Compound; Symmetry; Case; Functional; WF [eV]
Ba3In2Bi4 intermetallic; -; thin (010)-oriented layer, ~7 Å thick, indexed on the ordered crystal's axes, outermost In replaced by Tl; rMS-RPBEl; 3.13
ordered Hf0.5Zr0.5Ag; P4mm; (110) slab, 7.3 Å thick; GGA-PBEsol; 4.20
ScRh3; Pm-3m; (311) surface, 4.7 Å film; DFT-LDA; 4.52
BiSO; I4/mmm; (100) surface, 5.9 Å film; GGA-PBEsol; 4.14